DFT results

Formula	Space group	Theory	Remark	Net moment [μB/atom]
Cd₂SSe	No. 160	DFT-r2SCAN	-	0.0
CsCl-type RuSi	No. 221	DFT-r2SCAN	-	0.0
AgCa₂Ni₂O₁₂V₃	No. 142	r2SCAN+U	the magnetic order is undecided	0.0
Al₃As₃Ge₂	No. 160	DFT-r2SCAN	-	0.0